Calculated properties

crystal, system, method, remark, result
MgCp2 adsorbed on α-cristobalite SiO2(101) with 2.4 OSiMe3 and 2.4 OH per nm², "molecular adsorption, coverage 0.61 nm⁻²", RPBE-D3//r²SCAN+rVV10, not checked against measurements; one of several forms of this termination, Ead (negative values indicate attraction to the surface) -0.49 eV
HCl on the bare 4H-SiC(112̄0) surface, "molecular adsorption, coverage 0.93 nm⁻²", rev-vdW-DF2//r²SCAN+rVV10, "the same calculation in r2SCAN+rVV10 missed its lab check; at best metastable, as a reacted form is lower in r2SCAN+rVV10", Ead (negative values indicate attraction to the surface) -0.45 eV
HCl(ads) on bare β-phase Si₃N₄(0001), "molecular adsorption, coverage 0.67 nm⁻²", r²SCAN+rVV10, "not checked against measurements; the surface is metastable, as it has a lower form; at best metastable, as a reacted form is lower in r2SCAN+rVV10", Ead (negative values indicate attraction to the surface) -0.77 eV
SiH4 adsorbed on bare β-Ga2O3(010), "coverage 0.73 per nm², intact", r²SCAN+rVV10, "not checked against measurements; partly dissociated, with a bond stretched by over 18%; the surface is metastable, as it has a lower form; at best metastable, as a reacted form is lower in r2SCAN+rVV10", Ead (negative values indicate attraction to the surface) -1.54 eV
AlBr₃ adsorbed on the Al/Sc-terminated Al₃Sc(111) surface, -, RPBE//rev-vdW-DF2, the same calculation in rev-vdW-DF2 missed its lab check, "adsorption energy, with more negative values meaning stronger binding -1.05 eV; formation energy relative to Al(s), HBr(g) and H₂(g) -3.97 eV"
Al(C₂H₅)₃ adsorbed on the Al/Ir-terminated IrAl(110) surface, -, rev-vdW-DF2, "this method missed its lab check; a bond is so stretched that an adsorbate may be little more than its pieces; some starts fell apart, so it may be short-lived", "adsorption energy, with more negative values meaning stronger binding -2.06 eV; formation energy relative to Al(s), CH₄(g) and H₂(g) 2.34 eV"
CH₄ on the (0001) surface of ruthenium precovered with 13.8 CH species per nm², A = 1.02 nm², rev-vdW-DF2, this method missed its lab check on clean surfaces, "adsorption energy, with more negative values meaning stronger binding -0.14 eV; change in E_ads with respect to the pristine surface (positive = less strongly bound) -0.02 eV"
"Hf(NMe2)4 adsorbed on hydroxylated monoclinic HfO2(-111), with 2.3 terminal OH, 2.3 bridging OH and 2.3 H2O per nm²", "molecular adsorption, coverage 0.76 nm⁻²", HSE06-D3//r²SCAN+rVV10, "not checked against measurements; at best metastable, as a reacted form is lower in r2SCAN+rVV10; a bond of the surface opens", Ead (negative values indicate attraction to the surface) -1.81 eV
Me2NH/Cu(100) (clean surface), "molecular adsorption, coverage 0.99 nm⁻²", vdW-DF2, the same calculation in r2SCAN+rVV10 missed its lab check, Ead (negative values indicate attraction to the surface) -0.75 eV
SiH₃Cl on clean NiAl(110), "molecular adsorption, coverage 1.08 nm⁻²", r²SCAN+rVV10, "this method missed its lab check; partly dissociated, with a bond stretched by over 18%; at best metastable, as a reacted form is lower in r2SCAN+rVV10", Ead (negative values indicate attraction to the surface) -1.31 eV
CH₂NCCH adsorbed on the Ni/Si-terminated NiSi(111) surface, -, rev-vdW-DF2, this method missed its lab check, "adsorption energy, with more negative values meaning stronger binding -3.74 eV; formation energy relative to CH₄(g), NH₃(g) and H₂(g) 3.50 eV"
Al(C₂H₅)₂Br adsorbed on the Al-terminated (110) surface of γ-TiAl, -, optB88-vdW//rev-vdW-DF2, "the same calculation in rev-vdW-DF2 missed its lab check; some starts fell apart, so it may be short-lived", "adsorption energy, with more negative values meaning stronger binding -1.52 eV; ΔEf [Al(s), HBr(g), CH₄(g), H₂(g) reference] -0.02 eV"